Simulation summary

- gas-phase dissociative ionization e⁻ + Te(NH2)(OtBu) → Te(NH2) + OtBu⁺ (rearranged) + 2 e⁻: PBE0-D3(BJ)//ωB97X-D3(BJ) (remark: not checked against measurements) thermochemical threshold energy at 0 K 8.17 eV
- e + MnH(CO)4 → CO + MnH(CO)3+ + 2e (dissociative ionization, gas phase): CCSD(T)//ωB97X-D3(BJ) (remark: not checked against measurements; a large triples correction; a ground state's spin is unsure) thermochemical threshold energy at 0 K 8.69 eV
- gas-phase DI channel e⁻ + ZrCl3(NCO) → 2e⁻ + ZrCl2(NCO)⁺ + Cl: CCSD(T)//ωB97X-D3(BJ) (remark: not checked against measurements) thermochemical threshold energy at 0 K 12.58 eV
- gas-phase ion-pair formation e⁻ + Hf(CF3)(NMe2)3 → Hf(NMe2)3⁺ + CF3⁻ + e⁻: r2SCAN-D4//ωB97X-D3(BJ) (remark: not checked against measurements) thermochemical threshold energy at 0 K 7.27 eV
- the gas-phase ion-pair formation e⁻ + BCl2(NMe2) → BCl2⁻ + NMe2⁺ (rearranged) + e⁻: CCSD(T)//ωB97X-D3(BJ) (remark: not checked against measurements) thermochemical threshold energy at 0 K 9.70 eV
- gas-phase ion-pair formation e⁻ + SeCl(OtBu) → SeCl⁻ + OtBu⁺ (rearranged) + e⁻: r2SCAN-D4//ωB97X-D3(BJ) (remark: not checked against measurements) thermochemical threshold energy at 0 K 5.88 eV
- gas-phase dissociative ionization e⁻ + CoCl2(OMe2) → CoCl2⁺ + Me2O + 2 e⁻: CCSD(T)//ωB97X-D3(BJ) (remark: not checked against measurements) thermochemical threshold energy at 0 K 11.60 eV
- the gas-phase dissociative ionization e⁻ + PtHMe(cod) → PtH(cod) + CH3⁺ + 2 e⁻, cod: 1,5-cyclooctadiene: r2SCAN-D4//ωB97X-D3(BJ) (remark: not checked against measurements) thermochemical threshold energy at 0 K 13.06 eV
- the gas-phase ion-pair formation e⁻ + TeH(NEt2) → TeH⁻ + NEt2⁺ (rearranged) + e⁻: ωB97M-V//ωB97X-D3(BJ) (remark: not checked against measurements) thermochemical threshold energy at 0 K 4.70 eV
- gas-phase formation of a rearranged NiPr2⁺ ion via e⁻ + PCl2(NiPr2) → PCl2 + NiPr2⁺ + 2e⁻: PBE0-D3(BJ)//ωB97X-D3(BJ) (remark: not checked against measurements) thermochemical threshold energy at 0 K 7.59 eV
- gas-phase dissociative electron attachment e⁻ + Cr(CO)4(PMe3) → Cr(CO)4⁻ + PMe3: r2SCAN-D4//ωB97X-D3(BJ) (remark: not checked against measurements) thermochemical threshold energy at 0 K 0.02 eV
- gas-phase dissociative electron attachment e⁻ + CoCp(C2Me2)(CO) → Co(C2Me2)(CO) + Cp⁻, C2Me2: 2-butyne: ωB97M-V//ωB97X-D3(BJ) (remark: not checked against measurements; the double hybrid and the other functionals disagree) thermochemical threshold energy at 0 K 1.18 eV
- the gas-phase dissociative electron attachment e⁻ + GeCpMe3 → GeCpMe2⁻ + CH3: r2SCAN-D4//ωB97X-D3(BJ) (remark: not checked against measurements) thermochemical threshold energy at 0 K 1.43 eV
- gas-phase dissociative electron attachment e⁻ + NbF5(NHMe2) → NbF5⁻ + HNMe2: B2GP-PLYP-D3(BJ)//ωB97X-D3(BJ) (remark: not checked against measurements) thermochemical threshold energy at 0 K -0.40 eV
- gas-phase dissociative electron attachment e⁻ + Ag(MeCp) → Ag + MeCp⁻: CCSD(T)//ωB97X-D3(BJ) (remark: not checked against measurements) thermochemical threshold energy at 0 K -0.15 eV
- the gas-phase ion-pair formation e⁻ + ZnEt(NMe2) → ZnEt⁻ + NMe2⁺ (rearranged) + e⁻: B2GP-PLYP-D3(BJ)//ωB97X-D3(BJ) (remark: not checked against measurements) thermochemical threshold energy at 0 K 7.93 eV
- gas-phase ion-pair formation e⁻ + PCl2(OtBu) → PCl(OtBu)⁺ + Cl⁻ + e⁻: CCSD(T)//ωB97X-D3(BJ) (remark: not checked against measurements) thermochemical threshold energy at 0 K 6.98 eV
- gas-phase ion-pair formation e⁻ + Al(NMe2)3 → Al(NMe2)2⁻ + NMe2⁺ (rearranged) + e⁻: ωB97M-V//ωB97X-D3(BJ) (remark: not checked against measurements) thermochemical threshold energy at 0 K 8.55 eV
- gas-phase dissociative ionization e⁻ + ZrH(vinyl)3 → ZrH(vinyl)2⁺ + C2H3 + 2 e⁻: CCSD(T)//ωB97X-D3(BJ) (remark: not checked against measurements) thermochemical threshold energy at 0 K 9.73 eV
- gas-phase dissociative ionization e⁻ + Mg(OH)(Me-amd) → Mg(Me-amd)⁺ + OH + 2 e⁻, Me-amd: N,N'-dimethylacetamidinato: ωB97M-V//ωB97X-D3(BJ) (remark: not checked against measurements) thermochemical threshold energy at 0 K 10.64 eV
- gas-phase dipolar dissociation e⁻ + W(CO)3(PH3) → W(CO)3⁻ + PH3⁺ + e⁻: CCSD(T)//ωB97X-D3(BJ) (remark: not checked against measurements) thermochemical threshold energy at 0 K 9.46 eV
- the gas-phase dissociative ionization e⁻ + Zr(NMe2)2(OH)2 → Zr(NMe2)(OH)2 + NMe2⁺ (rearranged) + 2 e⁻: r2SCAN-D4//ωB97X-D3(BJ) (remark: not checked against measurements) thermochemical threshold energy at 0 K 9.41 eV
- the gas-phase dissociative ionization e⁻ + Mo(CO)5(NMe3) → Mo(CO)5⁺ + NMe3 + 2 e⁻: r2SCAN-D4//ωB97X-D3(BJ) (remark: not checked against measurements) thermochemical threshold energy at 0 K 9.81 eV
- gas-phase ion-pair formation e⁻ + Ti(OMe)4(NHMe2) → Ti(OMe)4⁻ + HNMe2⁺ + e⁻: B2GP-PLYP-D3(BJ)//ωB97X-D3(BJ) (remark: not checked against measurements) thermochemical threshold energy at 0 K 8.66 eV
- the gas-phase dissociative ionization e⁻ + VPhCl3 → VPhCl2⁺ (rearranged) + Cl + 2 e⁻: PBE0-D3(BJ)//ωB97X-D3(BJ) (remark: not checked against measurements) thermochemical threshold energy at 0 K 11.28 eV
- gas-phase dissociative ionization e⁻ + Cu(Me-amd)2 → Cu(Me-amd) + Me-amd⁺ (rearranged) + 2 e⁻, Me-amd: N,N'-dimethylacetamidinato: B2GP-PLYP-D3(BJ)//ωB97X-D3(BJ) (remark: not checked against measurements) thermochemical threshold energy at 0 K 10.52 eV
- gas-phase ion-pair formation e⁻ + NbF5(NCMe) → NbF5⁻ + MeCN⁺ + e⁻, NCMe: acetonitrile: r2SCAN-D4//ωB97X-D3(BJ) (remark: not checked against measurements) thermochemical threshold energy at 0 K 10.98 eV
- dissociative ionization of gaseous HfCl4(OH2) into HfCl3(OH2) + Cl⁺ + 2 e⁻ by electron impact: CCSD(T)//ωB97X-D3(BJ) (remark: not checked against measurements) thermochemical threshold energy at 0 K 18.02 eV
- gas-phase dissociative ionization e⁻ + MgH(NEt2) → MgH⁺ + NEt2 + 2 e⁻: PBE0-D3(BJ)//ωB97X-D3(BJ) (remark: not checked against measurements) thermochemical threshold energy at 0 K 9.92 eV
- gas-phase dissociative ionization e⁻ + BCl2(StBu) → BCl(StBu) + Cl⁺ + 2 e⁻: CCSD(T)//ωB97X-D3(BJ) (remark: not checked against measurements) thermochemical threshold energy at 0 K 17.81 eV
- gas-phase dissociative electron attachment e⁻ + SbCl3(NMe3) → SbCl2(NMe3)⁻ + Cl: r2SCAN-D4//ωB97X-D3(BJ) (remark: not checked against measurements) thermochemical threshold energy at 0 K 1.99 eV
- gas-phase dissociative ionization e⁻ + CrCp(OH) → CrCp + OH⁺ + 2 e⁻: B2GP-PLYP-D3(BJ)//ωB97X-D3(BJ) (remark: not checked against measurements) thermochemical threshold energy at 0 K 17.34 eV